DFT results

Crystal, Symmetry, System, Theory, Result
Li3SbS4, I-42m, -, HSE, theoretical E_g^dir 3.37 eV
Pt₂Ca, "P6₃/mmc, hexagonal", -, the RPA on formation and cohesion (on PBEsol's orbitals), RPA formation energy -0.86 eV per atom
AgMgEu₂, "Amm2, orthorhombic", -, GGA-PBE, modulus of elasticity in shear 9 GPa; modulus of elasticity 25 GPa
Li8Sb2O8(O2), P-1, -, r²SCAN, ΔE_f -1.89 eV per atom
NaCuFe2Se4, P21, -, r²SCAN, calculated density 4.55 g cm⁻³; cohesive energy per atom 3.59 eV per atom
Nb₅B₂P, "I4/mcm, tetragonal", -, r²SCAN, theoretical E_g 0.00 eV
MnLi₂GeO₄, "Pmn2₁, orthorhombic", -, HSE, theoretical E_g^dir 3.95 eV
ReCsF₅, "C2/m, monoclinic", -, r²SCAN, modulus of elasticity in shear 16 GPa; modulus of elasticity 40 GPa
Fe₂MnCr₂B₂, "Amm2, orthorhombic", -, r²SCAN, V/N 10.0 A^3/atom
BiAgBa, "P6₃/mmc, hexagonal", -, r²SCAN, bulk elastic modulus 38 GPa
Ba2CuNbO6, I4/mmm, no spin, r²SCAN, calculated density 6.44 g cm⁻³; cohesive energy per atom 5.66 eV per atom; electronic density of states at the Fermi level N(E_F) 0.119 per eV per atom
MoNa₂O₄, "I-42d, tetragonal", -, r²SCAN, modulus of elasticity in shear 6.8 GPa; modulus of elasticity 19 GPa
Mn3Ni3SbAs2, P-62m, -, r²SCAN, V/N 14.7 A^3/atom
VFeF₈, "C2/m, monoclinic", -, r2SCAN+rVV10, total magnetic moment per atom 0.00 μB per atom
Ga₂BaGeSe₆, "P1, triclinic", -, GGA-PBEsol, total magnetic moment per atom 0.00 μB per atom
AuMg₂, "Pnma, orthorhombic", -, r²SCAN, total magnetic moment per atom 0.00 μB per atom
TiTl₂Br₆, "I4/m, tetragonal", -, HSE, theoretical E_g 2.40 eV
InCu₄U, "F-43m, cubic", -, GGA-PBE, maximum magnetic moment on an individual atom 2.34 Bohr magnetons; saturation magnetization 0.00 T; magnitude of the spin polarisation of the Fermi-level density of states 0.0 %; energy by which FM order is favored over the best competing order -40 meV per magnetic atom
Rb3GdBr6, C2, -, r2SCAN+rVV10, calculated density 3.44 g cm⁻³; energy relative to competing phases 70 meV atom⁻¹; cohesive energy per atom 3.59 eV per atom
UNi₄O₈, "C2/m, monoclinic", -, r2SCAN+U, ΔE_f -1.52 eV per atom
Rh₃CsSe₅, "C2/m, monoclinic", -, r2SCAN+rVV10, calculated density 6.93 g cm⁻³; energy relative to competing phases -5 meV atom⁻¹; cohesive energy per atom 4.21 eV per atom
Ni₂BrCl₃, "R-3m, rhombohedral", transition: Curie, "r2SCAN+U fit to orders, Monte Carlo", Curie point from a fit to magnetic orderings 18 K
ScNi2Al, Fm-3m, -, the RPA on formation and cohesion (on PBEsol's orbitals), RPA formation energy -0.61 eV per atom
TiBAsO₆, "Fdd2, orthorhombic", -, HSE, theoretical E_g^dir 5.51 eV; calculated density 2.87 g cm⁻³; energy relative to competing phases 74 meV atom⁻¹